{"formula": "La,Ta-codoped polar orthorhombic Hf₀.₅Zr₀.₅O₂ (Pca2₁) with 3.12% La and 3.12% Ta on the cation sites", "case": "fully relaxed, one Hf₁₅Zr₁₅LaTaO₆₄ special quasirandom structure (SQS), single-domain, x_1 along the long axis and x_3 along P, with P referenced to fluorite", "xc": "HSE06", "remark": "not checked against measurements", "d33 [pm/V]": -1.9, "d31 [pm/V]": -5.6, "d32 [pm/V]": -1.6, "d15 [pm/V]": -4.3, "d24 [pm/V]": 6.6, "effective d33,f of a film clamped by its substrate, along c [pm/V]": -3.77}
{"formula": "wurtzite AlN with B on 8.33% of the cation sites and Lu on 8.33% of the cation sites", "case": "stress-free, one quasi-random Al40B4Lu4N48 cell, single domain", "xc": "r2SCAN+rVV10", "remark": "this method missed its lab check", "d33 [pm/V]": 6.6, "d31 [pm/V]": -2.6, "d15 [pm/V]": -2.6, "effective d33,f of a film clamped by its substrate, along c [pm/V]": 4.68}
{"formula": "ZrO₂:Ba (Pca2₁, 9.38% cation-site substitution, 4.69% of O sites vacant for charge balance)", "case": "fully relaxed, one Zr₂₉Ba₃O₆₁ special quasirandom structure (SQS), single-domain, x_1 along the long axis and x_3 along P, with P referenced to fluorite", "xc": "LDA", "remark": "not checked against measurements; the polar phase is strongly distorted", "d33 [pm/V]": -3.0, "d31 [pm/V]": 8.1, "d32 [pm/V]": -5.3, "d15 [pm/V]": 12.0, "d24 [pm/V]": 5.8, "effective d33,f of a film clamped by its substrate, along c [pm/V]": -2.16}
{"formula": "Zn/O co-substituted wurtzite AlN (4.17% of cation sites Zn, 4.17% of anion sites O)", "case": "0 GPa, Al₄₆Zn₂N₄₆O₂ quasirandom supercell, single configuration, one polar domain", "xc": "r2SCAN", "remark": "the same calculation in r2SCAN+rVV10 missed its lab check", "d33 [pm/V]": 5.0, "d31 [pm/V]": -2.0, "d15 [pm/V]": -2.5, "effective d33,f of a film clamped by its substrate, along c [pm/V]": 3.83}
{"formula": "Ga,Nb-codoped polar orthorhombic Hf₀.₅Zr₀.₅O₂ (Pca2₁) with 12.5% Ga and 12.5% Nb on the cation sites", "case": "fully relaxed, one Hf₁₂Zr₁₂Ga₄Nb₄O₆₄ special quasirandom structure (SQS), single-domain, x_1 along the long axis and x_3 along P, with P referenced to fluorite", "xc": "r2SCAN+rVV10", "remark": "not checked against measurements; uncertain, as one strain is very soft; functionals disagree widely", "d33 [pm/V]": -2.4}
{"formula": "wurtzite AlN with Yb on 33.3% of the cation sites", "case": "stress-free, one quasi-random Al32Yb16N48 cell, single domain", "xc": "r2SCAN", "remark": "the same calculation in r2SCAN+rVV10 missed its lab check", "d33 [pm/V]": 16.9, "d31 [pm/V]": -6.9, "d15 [pm/V]": -3.7, "effective d33,f of a film clamped by its substrate, along c [pm/V]": 9.30}
{"formula": "layer-ordered wurtzite AlN with Sc on 50% of cation sites, all in every second (0001) cation layer", "case": "σ = 0, Al₂₄Sc₂₄N₄₈ supercell, monodomain", "xc": "LDA", "remark": "functionals disagree widely", "d33 [pm/V]": 40.6, "effective d33,f of a film clamped by its substrate, along c [pm/V]": 14.29}
{"formula": "yttrium-doped wurtzite Al₀.₆₇Sc₀.₃₃N (16.7% of cation sites)", "case": "0 GPa, Al₂₄Sc₁₆Y₈N₄₈ quasirandom supercell, single configuration, one polar domain", "xc": "r2SCAN+rVV10", "remark": "this method missed its lab check", "d33 [pm/V]": 41.2, "d31 [pm/V]": -15.3, "d15 [pm/V]": -2.5, "effective d33,f of a film clamped by its substrate, along c [pm/V]": 17.50}
{"formula": "Pca2_1 ZrO₂:Sc with 6.25% Sc on the cation sublattice and 1.56% compensating plus 3.12% uncompensated V_O on the O sublattice", "case": "fully relaxed, one Zr₃₀Sc₂O₆₁ special quasirandom structure (SQS), single-domain, x_1 along the long axis and x_3 along P, with P referenced to fluorite", "xc": "r2SCAN", "remark": "not checked against measurements", "d33 [pm/V]": -3.1, "d31 [pm/V]": -2.5, "d32 [pm/V]": -2.6, "d15 [pm/V]": -2.9, "d24 [pm/V]": 9.0, "effective d33,f of a film clamped by its substrate, along c [pm/V]": -4.64}
{"formula": "Ge-doped wurtzite GaN with Ge on 12.5% of cation sites and charge-compensating vacancies on 4.17% of cation sites", "case": "0 GPa, Ga₄₀Ge₆N₄₈ quasirandom supercell, single configuration, one polar domain", "xc": "r2SCAN+rVV10", "remark": "this method missed its lab check", "d33 [pm/V]": 2.9, "d31 [pm/V]": -1.4, "d15 [pm/V]": -3.4, "effective d33,f of a film clamped by its substrate, along c [pm/V]": 2.18}
{"formula": "Y,Ta-codoped polar orthorhombic Hf₀.₅Zr₀.₅O₂ (Pca2₁) with 3.12% Y and 3.12% Ta on the cation sites", "case": "fully relaxed, one Hf₁₅Zr₁₅YTaO₆₄ special quasirandom structure (SQS), single-domain, x_1 along the long axis and x_3 along P, with P referenced to fluorite", "xc": "LDA", "remark": "not checked against measurements", "d33 [pm/V]": -3.1, "d31 [pm/V]": -1.3, "d32 [pm/V]": -2.2, "d15 [pm/V]": -1.8, "d24 [pm/V]": 8.3, "effective d33,f of a film clamped by its substrate, along c [pm/V]": -4.29}
{"formula": "ZrO₂:Nd (Pca2₁, 6.25% cation-site substitution, 1.56% of O sites vacant for charge balance)", "case": "fully relaxed, one Zr₃₀Nd₂O₆₃ special quasirandom structure (SQS), single-domain, x_1 along the long axis and x_3 along P, with P referenced to fluorite", "xc": "PBEsol", "remark": "not checked against measurements", "d33 [pm/V]": -3.0, "d31 [pm/V]": -1.7, "d32 [pm/V]": -3.4, "d15 [pm/V]": -3.3, "d24 [pm/V]": 9.8, "effective d33,f of a film clamped by its substrate, along c [pm/V]": -4.73}
{"formula": "wurtzite GaN with Ca on 12.5% of the cation sites and Zr on 12.5% of the cation sites", "case": "stress-free, one quasi-random Ga36Ca6Zr6N48 cell, single domain", "xc": "PBEsol", "remark": "the same calculation in r2SCAN+rVV10 missed its lab check", "d33 [pm/V]": 9.9, "d31 [pm/V]": -4.1, "d15 [pm/V]": -4.0, "effective d33,f of a film clamped by its substrate, along c [pm/V]": 6.16}
{"formula": "Ga,Nb-codoped polar orthorhombic HfO₂ (Pca2₁) with 12.5% Ga and 12.5% Nb on the cation sites", "case": "fully relaxed, one Hf₂₄Ga₄Nb₄O₆₄ special quasirandom structure (SQS), single-domain, x_1 along the long axis and x_3 along P, with P referenced to fluorite", "xc": "PBEsol", "remark": "not checked against measurements; uncertain, as one strain is very soft; functionals disagree widely", "d33 [pm/V]": -1.8}
{"formula": "orthorhombic (oIII, Pca2_1) Hf₀.₇₅Zr₀.₂₅O₂ with 1.56% of its oxygen sites left vacant without charge compensation", "case": "fully relaxed, one Hf₂₄Zr₈O₆₃ special quasirandom structure (SQS), single-domain, x_1 along the long axis and x_3 along P, with P referenced to fluorite", "xc": "r2SCAN", "remark": "not checked against measurements", "d33 [pm/V]": -2.3, "d31 [pm/V]": -3.3, "d32 [pm/V]": -1.9, "d15 [pm/V]": -3.0, "d24 [pm/V]": 7.0, "effective d33,f of a film clamped by its substrate, along c [pm/V]": -3.81}
{"formula": "Hf₀.₅Zr₀.₅O₂:Sn (Pca2₁, Sn on 12.5% of cation sites)", "case": "fully relaxed, one Hf₁₄Zr₁₄Sn₄O₆₄ special quasirandom structure (SQS), single-domain, x_1 along the long axis and x_3 along P, with P referenced to fluorite", "xc": "HSE06", "remark": "not checked against measurements", "d33 [pm/V]": -4.3, "d31 [pm/V]": -15.9, "d32 [pm/V]": -0.9, "d15 [pm/V]": -9.3, "d24 [pm/V]": 4.4, "effective d33,f of a film clamped by its substrate, along c [pm/V]": -6.10}